DFT results

| Compound | Space group | System | Theory | Remark | Result | lab value |
|---|---|---|---|---|---|---|
| rhombohedral LaFeO3 | R-3c | - | sX-LDA | - | net spin moment 1.0 μB per atom | LaFeO3 (orthorhombic perovskite, Pnma): saturation moment per atom = 0.0088 μB (single crystal, in a saturating field, weak ferromagnetic moment of canted antiferromagnet) |
| trigonal CNTaTi | P31m, No. 157 | - | HSEsol | - | electronic DOS in a window of about ±0.4 eV centered on the Fermi energy 0.278 states/eV per atom | - |
| Te5Se3O18 | R3 | - | r²SCAN+D3(BJ) | - | atomic volume 13 Å³ per atom | - |
| tetragonal Br5ClCs2Po | I4mm, No. 107 | - | HSE06 | - | calculated band gap E_g 3.4 eV | - |
| orthorhombic Mg2O4Pd | Cmmm, No. 65 | - | MACE-MPA-0 (machine-learned potential) | - | atomic volume 11 Å³ per atom | - |
| orthorhombic AlGa2In2P5 | Imm2, No. 44 | - | PBEsol | - | hole effective mass m_h* harmonically averaged over directions 0.215 mₑ; VRH shear modulus G 41.75 GPa; VRH-averaged elastic modulus E 106.1 GPa; maximum zone-centre phonon frequency ω_max of the modelled cell 424.8 cm^-1; ΔE_mix vs. Imm2 Ga4AlP5 and Imm2 In4AlP5 8.677 meV/atom; ν_H 0.271 | - |
| hexagonal AlAuCa | P-62m, No. 189 | - | PET-MAD-S 1.6 (machine-learned potential) | - | bulk modulus 64 GPa | - |
| orthorhombic Ag2AsS3 | Imm2, No. 44 | - | LDA | - | atomic volume 21 Å³ per atom | - |
| hexagonal CaO3Pd | P6322, No. 182 | - | HSE06 | - | cell parameter a 5.448 Å; unit cell dimension c 5.278 Å; density 4.761 g cm⁻³; ⟨d_NN⟩ 2.075 Å | - |
| α-O2Te | - | -3% biaxial strain in the (110) plane, other dimensions held | HISS | - | calculated band gap E_g 4.6 eV | unstrained O2Te (α, P41212): optical gap = 3.75 eV |
| tetragonal AgCo2Y | P4/mmm, No. 123 | - | r2SCAN | doubtful: it relaxed to a cell whose proportions differ from the given one's by over 8%; without LO-TO splitting | highest-frequency Γ mode without LO–TO splitting 219 cm^-1 | - |
| Sn3InO | Pm-3m | - | MGGAC | - | electronic DOS in a window of about ±0.4 eV centered on the Fermi energy 0.378 states/eV per atom | - |